rev-vdW-DF2 run on CH2C(CH2)NCHCHN adsorbed on the Al-terminated NiAl(100) surface finished: d(C_ads–Al_surf), shortest = 2.06 Å, d(N_ads–Al_surf), shortest = 1.91 Å, maximum C-C bond length within the adsorbate = 1.46 Å, longest carbon-nitrogen bond length in the adsorbate = 1.43 Å